Task: estimate the MS0 result for Mn-site Ag in manganese gallium germanide (MnGaGe) [P4/nmm, No. 129] (1 of 8 replaced) (remark: doubtful).
Answer: cell spin magnetic moment 22.38 Bohr magnetons

Q: What does DD-RSH-CAM give for yttrium rhodium fluoride (YRhF6) [R-3, No. 148]?
A: The computed widest band gap in the vicinity of the Fermi level is 8.860 eV and the computed energy gap between occupied and unoccupied states is 8.860 eV.

Q: What does TM give for In-site Tl in Mg-In-Ga compound MgIn2Ga2 [P4/mbm, No. 127] (1 of 12 replaced)?
A: The density of states N(E) averaged over approximately EF ± 0.4 eV is 0.447 states/eV per atom.

Q: What does DFT-r2SCAN give for V substituting for Ti in HfTiIr4Zn2 [P4/mmm] (1 in 4)?
A: The lattice parameter along the a axis is 4.313 Å, the unit cell dimension c is 6.315 Å, the average bond length at the dopant site (8 nearest neighbors) is 2.600 Å and the change in average atomic volume is -0.306 %.

Q: What does DFT-HSE06 give for a (001) film of Ir2Ni (about 12 Å thick ({110} on the underlying cubic axes), with Pd for the outermost Ir)?
A: The computed band gap is 0.00 eV.

Task: estimate the HSE06+D3 result for zirconium platinum sulfide (ZrPt2S6) [C2/m, No. 12].
Answer: computed smallest direct gap 1.973 eV

Q: What does DFT-r2SCAN give for the neutral As self-interstitial in GaIn5P4As2 [P3m1, No. 156] (36-atom cell, μi = μi(pure element))?
A: The defect formation enthalpy ΔHf is 2.33 eV.

Q: What does DFT-r2SCAN give for the Ca-Rh-Pt compound Ca2RhPt3 [R-3m, No. 166]?
A: The lattice parameter along the a axis is 5.387 Å and the unit cell dimension c is 13.13 Å.

Task: estimate the r2SCAN+SOC result for LaKSSe (11-20) [R3m, No. 160] (6.5 Å thick layer) (remark: doubtful: it includes the strain energy of another functional's geometry).
Answer: specific surface energy 0.73 J/m²

Task: estimate the MS-PBEl result for In2Cs2As2O (1 1 0) [C2/m, No. 12] (12.1 Å thick layer).
Answer: valence band maximum below the vacuum level 3.22 eV

Q: What does DFT-HSE06 give for thallium gold selenide (TlAuSe) [C2/m, No. 12]?
A: The density of states N(E) averaged over approximately EF ± 0.4 eV is 0.055 states/eV per atom.

Task: estimate the r2SCAN+SOC result for NiAg11Sn4 [Pmm2].
Answer: density of states N(E) averaged over approximately EF ± 0.4 eV 0.325 states/eV per atom

Task: estimate the DFT-r2SCAN result for a (1 0 0) slab of Sr-Au-In compound Sr3Au2In7 [C2/m, No. 12] (15.0 Å thick layer).
Answer: specific surface energy 0.61 J/m²

Q: What does DFT-HSE06 give for a (1 1 0) slab of barium zirconium fluoride (BaZrF6) [Cmme, No. 67] (9.5 Å thick layer)?
A: The computed smallest direct gap is 8.612 eV.

Task: estimate the DFT-r2SCAN result for a (0 0 1) slab of zirconium gold carbide (Zr2AuC) [Cmcm, No. 63] (4.7 Å thick layer).
Answer: density of states N(E) averaged over approximately EF ± 0.2 eV 0.651 states/eV per atom

Task: estimate the DFT-r2SCAN result for rock-salt CdO (0 0 1) (21.2 Å thick layer).
Answer: ⟨dNN⟩ 2.359 Å, film thickness measured between the outermost atomic centers 18.93 Å and minimum distance between any two atoms 2.350 Å

Q: What does DFT-PBEsol give for a (1 0 0) slab of yttrium cobalt silicide (YCo2Si2) [I4/mmm, No. 139] (7.7 Å thick layer)?
A: The specific surface energy is 2.38 J/m².

Q: What does r2SCAN+SOC give for a neutral Sb-on-Ga antisite (site 1 of 3) in Ga3NAsSb [Cm] (36-atom cell)?
A: The density of states N(E) averaged over approximately EF ± 0.4 eV is 0.155 states/eV per atom.

Task: estimate the DFT-HSE06 result for vanadium-site W in vanadium sulfide (V3S4) [P63/m, No. 176] (1 of 12 replaced).
Answer: density of states N(E) averaged over approximately EF ± 0.4 eV 0.189 states/eV per atom

Task: estimate the DD-RSH-CAM result for InNO2 [P3121].
Answer: computed band gap 2.24 eV

Task: estimate the HISS result for zirconium palladium selenide (Zr6PdSe2) [P-62m, No. 189].
Answer: computed band gap 0.00 eV

Task: estimate the DFT-r2SCAN result for a neutral vacant Mo site (site 3 of 5) in W-Mo compound WMo11 [Immm, No. 71] (supercell of 24 atoms, under molybdenum-rich conditions).
Answer: defect formation enthalpy ΔHf 3.34 eV

Q: What does r2SCAN+SOC give for Rh-site Ru in Sc-Rh-In compound Sc3Rh2In3 [P-62m, No. 189] (1 of 6 replaced)?
A: The density of states N(E) averaged over approximately EF ± 0.4 eV is 0.600 states/eV per atom.

Task: estimate the DFT-r2SCAN result for a neutral Sn vacancy in Zr4GaSnN2 [P-6m2] (32-atom cell).
Answer: average nearest-neighbor outward relaxation at the defect site -0.013 Å and displacement d_max of the most displaced host atom 0.075 Å